Within hybrid DFT (HSE06), an O vacancy complexed with W on the Hf site (VO–WHf) in monoclinic HfO2 (space group P21/c) (charge +1, spin 1/2, on the O site with 4 Hf at a mean 2.20 Å, about C1 symmetry) is found to have a total net spin on hafnium atoms of -0.04 electrons, a total net spin on oxygen atoms of 0.18 electrons and a total net spin on tungsten atoms of 0.85 electrons.

An O self-interstitial complexed with Si on the Hf site (O_{i}–Si_{Hf}) in HfZrO4 (space group Pc) (polar orthorhombic phase, Hf and Zr in alternate (001) planes, charge +1, spin 1/2, about C1 symmetry) was studied in r2SCAN on HSE06 geometries (remark: this charge is never the stable one), where its total net spin on hafnium atoms equals 0.01 electrons, its total net spin on oxygen atoms equals 1.00 electrons, its total net spin on silicon atoms equals -0.01 electrons and its total net spin on zirconium atoms equals 0.00 electrons.

Within PBEsol on HSE06 geometries, an O vacancy complexed with La on the Hf site (VO–LaHf) in zircon-type HfSiO4 (charge 0, spin 1/2, about Cs symmetry) (remark: this charge is never the stable one) is found to have a total net spin on hafnium atoms of 0.07 electrons, a total net spin on lanthanum atoms of 0.08 electrons, a total net spin on oxygen atoms of 0.33 electrons and a total net spin on silicon atoms of 0.52 electrons.

Within r2SCAN on HSE06 geometries, an O self-interstitial complexed with Hf on the In site (O_{i}–Hf_{In}) in bixbyite In2O3 (charge 0, spin 1/2, on the In site with 6 O at a mean 2.19 Å, about C1 symmetry) (remark: this charge is never the stable one) is found to have a total net spin on hafnium atoms of -0.02 electrons, a total net spin on indium atoms of -0.01 electrons and a total net spin on oxygen atoms of 1.02 electrons.